Relaxed structures from a DFT study of interstitial Pd at the perfect screw dislocation in Ge (Fd-3m)

They can include metastable forms and reference structures, such as a clean host or a free molecule. Learned potentials proposed many of the starting structures, and made any amorphous part.

The defect in the dipole's cell (Ge576Pd), relaxed in r2SCAN:
577
Lattice="21.2816 -19.7002 2.0054 20.7081 19.7002 -2.014 0 0 16.0607" pbc="T T T"
Ge 30.173 10.254 -1.001
Ge 27.839 9.48 -0.77
Ge 13.868 6.908 -0.662
Ge 13.872 9.368 -0.728
Ge 25.524 6.196 -0.559
Ge 16.189 10.21 -0.584
Ge 23.177 10.288 -0.565
Ge 25.489 13.593 -0.605
Ge 18.556 6.14 -0.489
Ge 20.871 6.985 -0.478
Ge 20.86 9.444 -0.522
Ge 16.187 12.671 -0.549
Ge 23.169 12.749 -0.513
Ge 18.502 13.511 -0.471
Ge 18.589 3.682 -0.342
Ge 18.476 15.969 -0.334
Ge 20.782 16.825 -0.31
Ge 20.714 19.281 -0.051
Ge 14.191 -0.472 0.049
Ge 16.449 0.381 -0.033
Ge 40.801 0.406 0.013
Ge 30.068 0.565 -0.008
Ge 5.839 0.474 0.088
Ge 25.756 -3.657 0.405
Ge 14.116 -2.936 0.374
Ge 5.715 2.923 0.375
Ge 36.055 3.618 0.403
Ge 28.075 -2.807 0.546
Ge 33.734 2.745 0.538
Ge 8.048 3.673 0.629
Ge 11.827 -6.293 0.749
Ge 11.837 -3.873 0.669
Ge 8.047 6.153 0.731
Ge 30.457 -6.963 0.867
Ge 31.353 6.968 0.881
Ge 10.361 9.425 1.006
Ge 31.359 9.431 0.954
Ge 9.473 -6.985 1.086
Ge 10.361 6.957 1.088
Ge 32.764 -6.139 1.218
Ge 29.003 6.258 1.213
Ge 12.695 10.206 1.227
Ge 32.759 -3.637 1.304
Ge 29 3.829 1.278
Ge 26.678 10.293 1.287
Ge 26.675 12.761 1.349
Ge 7.065 -2.773 1.441
Ge 12.755 2.801 1.404
Ge 15.053 6.108 1.394
Ge 17.364 9.404 1.439
Ge 24.352 9.474 1.424
Ge 15.011 13.491 1.444
Ge 15.073 3.647 1.548
Ge 22.044 6.17 1.538
Ge 17.373 6.944 1.491
Ge 24.359 7.014 1.459
Ge 19.681 10.246 1.484
Ge 19.671 12.704 1.529
Ge 21.984 13.549 1.519
Ge 4.751 -3.639 1.565
Ge 35.105 -2.935 1.588
Pd 31.568 -0.435 1.612
Ge 26.714 2.919 1.589
Ge 10.756 -0.565 1.675
Ge 19.763 2.859 1.701
Ge 22.07 3.71 1.677
Ge 21.951 16.006 1.664
Ge 34.929 -0.492 1.906
Ge 26.669 0.458 1.931
Ge 17.542 -0.452 2.036
Ge 24.4 -0.393 1.997
Ge 2.289 0.442 1.991
Ge 12.973 0.372 1.964
Ge 19.842 0.405 1.983
Ge 37.27 0.38 1.997
Ge 6.976 -0.338 2.117
Ge 20.037 -16.838 2.279
Ge 22.344 -15.982 2.3
Ge 22.24 -3.696 2.303
Ge 17.596 -2.909 2.278
Ge 24.547 -2.843 2.346
Ge 22.321 -13.523 2.435
Ge 19.955 -6.999 2.439
Ge 22.27 -6.154 2.449
Ge 15.288 -3.753 2.384
Ge 37.247 2.829 2.359
Ge 4.544 3.744 2.388
Ge 17.651 -12.767 2.479
Ge 24.636 -12.681 2.511
Ge 17.646 -10.304 2.53
Ge 24.636 -10.219 2.544
Ge 19.964 -9.46 2.485
Ge 15.301 -6.21 2.524
Ge 15.328 -13.61 2.572
Ge 26.959 -6.911 2.618
Ge 10.626 -2.89 2.616
Ge 12.985 -9.496 2.738
Ge 26.953 -9.371 2.683
Ge 12.988 -7.045 2.743
Ge 29.318 -3.622 2.679
Ge 32.541 3.635 2.672
Ge 29.297 -6.104 2.81
Ge 9.202 3.009 2.763
Ge 32.541 6.106 2.81
Ge 9.105 0.599 3.049
Ge 30.176 10.266 3.019
Ge 33.976 -7.036 3.221
Ge 8.3 -6.128 3.165
Ge 30.083 0.596 3.225
Ge 30.19 3.007 3.226
Ge 11.551 6.117 3.166
Ge 8.316 -3.653 3.285
Ge 31.596 -2.74 3.319
Ge 11.554 3.646 3.313
Ge 27.848 7.017 3.282
Ge 13.866 9.401 3.286
Ge 27.846 9.478 3.27
Ge 13.874 6.935 3.356
Ge 16.191 10.217 3.429
Ge 23.173 10.28 3.447
Ge 25.484 13.581 3.397
Ge 18.548 6.132 3.523
Ge 25.525 6.202 3.464
Ge 20.864 6.978 3.533
Ge 20.855 9.438 3.489
Ge 16.182 12.677 3.461
Ge 23.166 12.74 3.498
Ge 18.498 13.519 3.543
Ge 36.282 -3.75 3.594
Ge 3.546 -2.834 3.633
Ge 16.265 2.82 3.616
Ge 25.545 3.744 3.592
Ge 38.59 -2.907 3.696
Ge 23.239 2.894 3.707
Ge 18.578 3.673 3.668
Ge 18.475 15.979 3.683
Ge 20.78 16.83 3.708
Ge 27.935 -0.369 3.93
Ge 38.523 -0.449 3.941
Ge 3.381 -0.39 3.985
Ge 21.008 -0.419 4.019
Ge 16.311 0.373 3.988
Ge 23.292 0.439 3.987
Ge 40.829 0.406 3.992
Ge 20.698 19.284 3.986
Ge 13.991 -0.488 4.099
Ge 33.956 0.389 4.072
Ge 5.638 0.462 4.066
Ge 23.521 -16.804 4.278
Ge 18.856 -16.026 4.321
Ge 18.765 -3.729 4.303
Ge 21.071 -2.875 4.278
Ge 18.789 -6.188 4.44
Ge 25.738 -3.649 4.424
Ge 14.113 -2.936 4.388
Ge 5.713 2.925 4.391
Ge 36.071 3.656 4.436
Ge 18.83 -13.566 4.464
Ge 25.809 -13.499 4.52
Ge 21.148 -12.72 4.453
Ge 21.139 -10.259 4.495
Ge 23.458 -9.418 4.536
Ge 16.475 -7.028 4.519
Ge 23.45 -6.956 4.483
Ge 28.058 -2.803 4.548
Ge 14.162 -12.788 4.63
Ge 16.478 -9.488 4.554
Ge 25.769 -6.114 4.58
Ge 11.78 -3.686 4.645
Ge 31.75 -0.49 4.565
Ge 33.754 2.818 4.587
Ge 28.13 -12.682 4.693
Ge 14.162 -10.331 4.695
Ge 28.132 -10.223 4.706
Ge 7.992 3.862 4.684
Ge 11.781 -6.165 4.75
Ge 8.002 6.282 4.761
Ge 30.471 -6.973 4.883
Ge 31.356 6.952 4.889
Ge 30.461 -9.437 4.959
Ge 10.366 9.432 5.02
Ge 31.357 9.419 4.964
Ge 9.467 -6.967 5.112
Ge 10.357 6.971 5.095
Ge 32.821 -6.26 5.209
Ge 32.83 -3.827 5.254
Ge 29.035 3.692 5.35
Ge 29.036 6.166 5.252
Ge 12.696 10.213 5.266
Ge 26.66 10.316 5.298
Ge 7.075 -2.814 5.421
Ge 12.764 2.762 5.45
Ge 15.051 6.093 5.405
Ge 24.345 9.474 5.441
Ge 26.658 12.772 5.367
Ge 17.371 6.939 5.506
Ge 24.35 7.015 5.475
Ge 17.364 9.401 5.452
Ge 19.683 10.245 5.497
Ge 19.674 12.706 5.539
Ge 15.019 13.486 5.466
Ge 21.99 13.553 5.531
Ge 4.756 -3.659 5.565
Ge 35.114 -2.923 5.606
Ge 26.709 2.922 5.611
Ge 15.081 3.625 5.566
Ge 22.035 6.174 5.551
Ge 9.071 0.553 5.69
Ge 19.755 2.861 5.712
Ge 22.062 3.715 5.688
Ge 21.961 16.013 5.676
Ge 26.799 0.472 5.925
Ge 17.538 -0.454 6
Ge 35.206 -0.463 5.96
Ge 6.855 -0.385 5.981
Ge 24.491 -0.388 6.015
Ge 19.821 0.405 5.969
Ge 37.46 0.385 6.027
Ge 12.854 0.328 6.127
Ge 2.29 0.44 6.055
Ge 20.044 -16.841 6.287
Ge 22.351 -15.992 6.309
Ge 22.244 -3.688 6.323
Ge 17.588 -2.908 6.284
Ge 22.326 -13.532 6.447
Ge 15.283 -3.758 6.402
Ge 24.555 -2.836 6.373
Ge 37.282 2.829 6.367
Ge 4.541 3.742 6.4
Ge 17.66 -12.749 6.498
Ge 24.641 -12.69 6.525
Ge 17.652 -10.29 6.547
Ge 19.969 -9.45 6.503
Ge 19.959 -6.992 6.459
Ge 15.301 -6.216 6.531
Ge 22.275 -6.147 6.467
Ge 15.343 -13.586 6.602
Ge 24.632 -10.232 6.558
Ge 26.95 -6.954 6.627
Ge 9.202 2.876 6.63
Ge 12.979 -9.494 6.722
Ge 26.958 -9.419 6.692
Ge 12.979 -7.034 6.707
Ge 29.274 -3.675 6.683
Ge 32.511 3.637 6.719
Ge 29.276 -6.142 6.82
Ge 10.627 -3.018 6.779
Ge 32.525 6.114 6.836
Ge 30.173 10.256 7.029
Ge 31.776 -0.665 7.137
Ge 10.725 -0.609 7.063
Ge 8.278 -6.124 7.19
Ge 31.636 -3.077 7.236
Ge 11.53 6.111 7.174
Ge 33.981 -7.03 7.275
Ge 8.276 -3.654 7.333
Ge 11.513 3.637 7.296
Ge 27.832 7.041 7.256
Ge 13.874 9.362 7.295
Ge 27.836 9.489 7.26
Ge 30.197 2.873 7.367
Ge 13.868 6.905 7.365
Ge 16.19 10.206 7.444
Ge 25.487 13.595 7.423
Ge 18.554 6.141 7.54
Ge 25.521 6.199 7.472
Ge 20.857 9.446 7.507
Ge 23.175 10.29 7.464
Ge 16.19 12.667 7.478
Ge 23.166 12.751 7.517
Ge 36.289 -3.757 7.601
Ge 3.566 -2.837 7.639
Ge 16.282 2.83 7.642
Ge 25.534 3.742 7.613
Ge 20.869 6.986 7.551
Ge 18.504 13.509 7.559
Ge 38.593 -2.908 7.721
Ge 23.227 2.895 7.716
Ge 18.588 3.684 7.686
Ge 18.48 15.968 7.699
Ge 20.784 16.825 7.722
Ge 33.898 0.324 7.942
Ge 38.561 -0.455 8.009
Ge 3.517 -0.389 8.01
Ge 20.973 -0.419 8.015
Ge 27.847 -0.394 8.035
Ge 16.448 0.383 7.996
Ge 23.27 0.438 7.966
Ge 40.834 0.41 8.037
Ge 20.719 19.28 7.987
Ge 14.19 -0.471 8.078
Ge 5.836 0.473 8.117
Ge 23.516 -16.803 8.303
Ge 18.877 -16.015 8.333
Ge 18.755 -3.724 8.315
Ge 21.06 -2.874 8.29
Ge 30.056 0.557 8.339
Ge 25.747 -3.665 8.438
Ge 14.116 -2.935 8.404
Ge 5.713 2.922 8.405
Ge 36.078 3.629 8.437
Ge 18.843 -13.559 8.476
Ge 25.81 -13.501 8.545
Ge 21.156 -12.716 8.464
Ge 21.144 -10.259 8.508
Ge 23.461 -9.418 8.549
Ge 16.465 -7.027 8.536
Ge 23.451 -6.96 8.498
Ge 18.78 -6.184 8.455
Ge 14.149 -12.772 8.65
Ge 16.473 -9.487 8.571
Ge 25.771 -6.127 8.591
Ge 28.065 -2.822 8.583
Ge 33.764 2.764 8.568
Ge 14.146 -10.304 8.709
Ge 11.837 -3.872 8.699
Ge 8.047 3.67 8.66
Ge 28.123 -12.666 8.761
Ge 28.126 -10.214 8.753
Ge 11.827 -6.292 8.779
Ge 8.046 6.149 8.762
Ge 30.467 -6.98 8.898
Ge 31.351 6.975 8.911
Ge 30.464 -9.444 8.979
Ge 10.361 9.415 9.038
Ge 31.359 9.436 8.984
Ge 9.473 -6.983 9.116
Ge 10.361 6.949 9.12
Ge 28.997 6.281 9.244
Ge 32.796 -6.214 9.251
Ge 32.81 -3.754 9.338
Ge 28.991 3.859 9.316
Ge 12.702 10.174 9.264
Ge 26.674 10.301 9.316
Ge 12.754 2.802 9.434
Ge 15.051 6.112 9.426
Ge 26.673 12.767 9.379
Ge 7.064 -2.772 9.471
Ge 17.372 6.944 9.521
Ge 24.355 7.017 9.489
Ge 17.363 9.403 9.471
Ge 24.349 9.477 9.454
Ge 19.68 10.246 9.515
Ge 15.017 13.476 9.477
Ge 4.749 -3.637 9.594
Ge 35.124 -2.947 9.619
Ge 26.711 2.921 9.62
Ge 15.072 3.649 9.579
Ge 22.04 6.172 9.568
Ge 19.669 12.704 9.562
Ge 21.983 13.549 9.551
Ge 10.755 -0.564 9.704
Ge 19.759 2.861 9.731
Ge 22.065 3.713 9.708
Ge 21.95 16.006 9.698
Ge 35.06 -0.495 9.933
Ge 24.377 -0.396 10.027
Ge 2.292 0.441 10.026
Ge 12.972 0.373 9.994
Ge 19.834 0.407 10.014
Ge 37.355 0.376 10.024
Ge 26.638 0.456 9.953
Ge 17.536 -0.451 10.067
Ge 6.972 -0.338 10.148
Ge 20.046 -16.836 10.308
Ge 22.35 -15.98 10.329
Ge 22.235 -3.697 10.333
Ge 17.594 -2.908 10.309
Ge 15.287 -3.752 10.414
Ge 24.541 -2.843 10.376
Ge 37.268 2.826 10.389
Ge 4.544 3.742 10.42
Ge 22.323 -13.522 10.465
Ge 17.659 -12.761 10.51
Ge 24.637 -12.683 10.541
Ge 19.966 -9.458 10.515
Ge 19.955 -6.998 10.47
Ge 22.269 -6.154 10.479
Ge 15.339 -13.603 10.604
Ge 17.649 -10.3 10.56
Ge 24.634 -10.223 10.574
Ge 26.955 -6.923 10.647
Ge 15.301 -6.209 10.555
Ge 10.626 -2.889 10.645
Ge 26.951 -9.381 10.713
Ge 29.309 -3.657 10.71
Ge 32.552 3.65 10.696
Ge 12.985 -9.493 10.768
Ge 12.988 -7.043 10.774
Ge 29.294 -6.13 10.837
Ge 9.2 3.008 10.794
Ge 32.547 6.118 10.838
Ge 30.089 0.609 10.942
Ge 30.175 10.271 11.049
Ge 9.103 0.599 11.079
Ge 8.299 -6.126 11.195
Ge 30.201 3.015 11.24
Ge 11.55 6.115 11.2
Ge 33.994 -7.08 11.261
Ge 8.316 -3.651 11.315
Ge 31.64 -2.935 11.327
Ge 11.553 3.644 11.345
Ge 27.841 7.034 11.309
Ge 13.867 9.396 11.331
Ge 27.842 9.49 11.299
Ge 13.874 6.931 11.396
Ge 25.484 13.581 11.429
Ge 25.523 6.205 11.491
Ge 20.855 9.438 11.521
Ge 16.192 10.213 11.464
Ge 23.173 10.28 11.479
Ge 16.184 12.671 11.499
Ge 23.166 12.74 11.53
Ge 36.287 -3.766 11.626
Ge 16.264 2.821 11.647
Ge 25.539 3.747 11.618
Ge 18.547 6.133 11.555
Ge 20.863 6.979 11.565
Ge 18.497 13.517 11.579
Ge 38.592 -2.913 11.731
Ge 3.545 -2.835 11.666
Ge 23.235 2.896 11.736
Ge 18.576 3.673 11.7
Ge 18.47 15.977 11.721
Ge 20.776 16.829 11.744
Ge 27.975 -0.338 11.909
Ge 38.538 -0.456 11.994
Ge 3.379 -0.391 12.022
Ge 21 -0.419 12.049
Ge 16.309 0.375 12.021
Ge 23.28 0.442 12.017
Ge 34.021 0.38 12.035
Ge 40.837 0.403 12.037
Ge 20.694 19.282 12.032
Ge 31.82 -0.6 12.144
Ge 13.99 -0.486 12.131
Ge 5.637 0.461 12.101
Ge 23.521 -16.806 12.31
Ge 18.764 -3.729 12.333
Ge 21.069 -2.874 12.308
Ge 18.87 -16.023 12.352
Ge 25.746 -3.639 12.447
Ge 14.113 -2.935 12.419
Ge 5.712 2.924 12.423
Ge 18.837 -13.563 12.495
Ge 21.153 -12.717 12.483
Ge 21.142 -10.256 12.525
Ge 16.476 -7.026 12.55
Ge 23.453 -6.952 12.512
Ge 18.79 -6.187 12.471
Ge 36.079 3.65 12.461
Ge 25.807 -13.502 12.552
Ge 16.481 -9.485 12.584
Ge 23.461 -9.414 12.566
Ge 25.774 -6.107 12.607
Ge 28.064 -2.778 12.562
Ge 33.764 2.805 12.598
Ge 14.168 -12.782 12.659
Ge 28.128 -12.688 12.724
Ge 14.166 -10.327 12.725
Ge 28.128 -10.231 12.737
Ge 11.78 -3.684 12.676
Ge 7.992 3.861 12.716
Ge 11.781 -6.163 12.78
Ge 8.001 6.282 12.793
Ge 30.463 -6.99 12.916
Ge 31.358 6.959 12.914
Ge 30.456 -9.45 12.991
Ge 31.357 9.424 12.993
Ge 9.467 -6.963 13.142
Ge 10.357 6.97 13.129
Ge 10.364 9.432 13.054
Ge 32.821 -6.314 13.24
Ge 32.828 -3.9 13.302
Ge 29.034 3.707 13.348
Ge 29.035 6.175 13.263
Ge 12.691 10.219 13.311
Ge 26.661 10.315 13.332
Ge 15.052 6.091 13.442
Ge 26.659 12.772 13.4
Ge 7.075 -2.814 13.453
Ge 12.765 2.762 13.482
Ge 17.371 6.938 13.539
Ge 24.35 7.013 13.506
Ge 17.365 9.4 13.487
Ge 24.345 9.473 13.472
Ge 19.684 10.244 13.529
Ge 15.014 13.485 13.501
Ge 4.756 -3.659 13.598
Ge 35.098 -2.948 13.627
Ge 26.711 2.926 13.63
Ge 15.081 3.624 13.601
Ge 22.036 6.173 13.582
Ge 19.675 12.704 13.573
Ge 21.991 13.552 13.563
Ge 9.072 0.552 13.721
Ge 19.755 2.861 13.743
Ge 22.061 3.715 13.719
Ge 21.962 16.012 13.708
Ge 26.816 0.477 13.925
Ge 17.538 -0.454 14.033
Ge 35.14 -0.492 14.006
Ge 6.857 -0.386 14.013
Ge 24.502 -0.385 14.027
Ge 19.822 0.405 14.003
Ge 2.287 0.439 14.094
Ge 37.409 0.367 14.057
Ge 12.854 0.327 14.16
Ge 20.045 -16.843 14.322
Ge 22.351 -15.993 14.342
Ge 17.588 -2.908 14.315
Ge 15.284 -3.757 14.433
Ge 22.249 -3.685 14.351
Ge 24.561 -2.832 14.399
Ge 37.27 2.815 14.4
Ge 4.541 3.743 14.433
Ge 22.326 -13.533 14.479
Ge 17.661 -12.751 14.527
Ge 19.97 -9.45 14.533
Ge 19.962 -6.99 14.489
Ge 22.278 -6.145 14.496
Ge 15.344 -13.589 14.629
Ge 24.641 -12.691 14.557
Ge 17.653 -10.291 14.578
Ge 24.631 -10.232 14.589
Ge 15.301 -6.214 14.561
Ge 26.956 -9.419 14.721
Ge 12.979 -7.031 14.737
Ge 26.945 -6.955 14.654
Ge 29.257 -3.671 14.693
Ge 31.649 -0.644 14.716
Ge 9.202 2.876 14.661
Ge 32.532 3.652 14.733
Ge 12.98 -9.491 14.751
Ge 29.267 -6.139 14.846
Ge 10.627 -3.018 14.81
Ge 32.532 6.124 14.859
Ge 10.726 -0.609 15.095
Ge 8.279 -6.124 15.221
Ge 31.605 -3.024 15.201
Ge 11.53 6.112 15.206
Ge 33.97 -7.02 15.327
Ge 30.212 2.921 15.344
Ge 11.513 3.638 15.328
Ge 27.838 7.029 15.286
Ge 8.277 -3.655 15.364
Ge 36.273 -3.759 15.632
Ge 25.539 3.738 15.639
Ge 3.567 -2.838 15.671
Ge 16.284 2.827 15.674
Ge 23.231 2.894 15.744
Ge 38.577 -2.907 15.755
Ge 33.703 0.3 15.947
Ge 38.514 -0.454 16.049
Ge 3.521 -0.389 16.043
Ge 20.987 -0.419 16.044
Ge 23.29 0.437 15.992
Ge 27.851 -0.381 16.052
Ge 23.515 -16.803 16.337
Ge 18.759 -3.723 16.345
Ge 21.066 -2.873 16.32
Ge 18.867 -16.023 16.365
Ge 18.838 -13.564 16.507
Ge 21.152 -12.719 16.495
Ge 21.143 -10.26 16.539
Ge 23.453 -6.957 16.529
Ge 18.783 -6.182 16.485
Ge 25.81 -13.499 16.576
Ge 16.475 -9.484 16.601
Ge 23.461 -9.417 16.58
Ge 16.467 -7.025 16.566
Ge 25.773 -6.12 16.62
Ge 14.153 -12.766 16.676
Ge 14.149 -10.299 16.738
Ge 28.124 -12.662 16.792
Ge 28.126 -10.208 16.784
Ge 30.462 -9.432 17.009
